r2SCAN meta-GGA run on MoTc2Al in Fm-3m finished: shear modulus = 100 GPa, Young's modulus = 266 GPa
r2SCAN meta-GGA run on AlCuNiZn in #216 finished: formation energy = -0.3 eV/atom
r2SCAN meta-GGA run on CuO12Sr4Ta3 in #14 finished: magnetic moment = 0.0 μB/atom
r2SCAN meta-GGA run on Bi2(SO3)(SO4)2 in Cc finished: formation energy = -1.4 eV/atom
r2SCAN meta-GGA run on ordered ScAs0.5P0.5 in #141, (100) surface finished: surface energy = 0.8 J/m2
r2SCAN meta-GGA run on C4Tl4Zr5 in #164 finished: formation energy = -0.7 eV/atom
r²SCAN+rVV10 run on Cs2O4W in #62, (201) surface finished: surface energy = 0.4 J/m2
QSGW with the vertex run on GeO4W in #12 finished: band gap by QSGW with the vertex = 1.57 eV, least direct gap by QSGW with the vertex = 2.06 eV
HSE06 hybrid DFT run on Ge3Mg2O8 in #31 finished: volume = 10 Å³/atom
HSE06 hybrid DFT run on Li2GdSiO3N in Cm finished: theoretical band gap = 5.3 eV
DFT (PBEsol) run on AgBiCdNd5 in #69 finished: formation energy = -0.4 eV/atom
r2SCAN meta-GGA run on NbVO5 in P4/nmm finished: formation energy = -2.7 eV/atom
r2SCAN meta-GGA run on RePt2 in Immm finished: volume = 15 Å³/atom
HSE06 hybrid DFT run on B2BaCuO5 in #5 finished: theoretical band gap = 3.9 eV
HSE06 hybrid DFT run on Zn2Ti3O8 in P4332 finished: theoretical band gap = 4.4 eV
HSE06 hybrid DFT run on Bi2O2Se3Sr2 in #12 finished: theoretical least direct gap = 1.75 eV, theoretical band gap with spin-orbit coupling = 1.22 eV
r²SCAN with the RPA's correction run on alpha-SiZr in #62 finished: mean energy of a set of vacancies with the RPA's correction = 2.58 eV
HSE06 hybrid DFT run on Bi3O8Sb in #2 finished: magnetic moment = 0.0 μB/atom
r²SCAN+U run on Mo2O8Rb3 in #12 (remark: the magnetic order is undecided) finished: largest atomic moment = 0.42 μB, magnetisation = 0.05 T, lead of parallel spins over the best other order = 0.0 meV per magnetic atom
r²SCAN+rVV10 run on BaN2Ta in #11 finished: magnetic moment = 0.0 μB/atom
r²SCAN+U run on Co2Nd2O12Si3Sr in #142 finished: bulk modulus = 157 GPa
the study of doping limits (r²SCAN, against HSE06's band edges) run on P2SiZn in #29 finished: p-type doping limit above the valence-band top = -0.04 eV, n-type doping limit below the conduction-band bottom = 0.12 eV, higher doping limit = 0.12 eV
r2SCAN meta-GGA run on TiTaAl2 in P4/mmm, (111) surface finished: work function = 4.5 eV
r²SCAN+rVV10 run on SbSiTe3 in R-3, neutral Sb vacancy finished: change of the net moment by a vacancy = 0.00 μB